Formula & Case & Method & Remark & Core-level In 3d binding-energy shift (relative to its element's mean in the defect-free film) [eV] \\
\hline
amorphous InGaZnO4 & In atom (with a share of the trapped electrons; neighbours O at 2.11, 2.12, 2.26 and 2.41 Å; nearest metal Ga at 2.64 Å; 4.52 Å from the defect) at interstitial H (charge -1; as a hydroxyl; nearest metals Ga at 2.4 Å, Zn at 2.6 Å, In at 2.8 Å, Ga at 3.1 Å and Zn at 3.3 Å) & HSE06 ΔSCF on r²SCAN geometries & not checked against measurements; a learned potential made the glass; metals trap two of the electrons, and in HSE06 such forms are almost never as stable as charge +1; includes a lasting rearrangement of the glass; without the cell's charged background, about 0.2 eV higher per unit of positive charge & -0.35 \\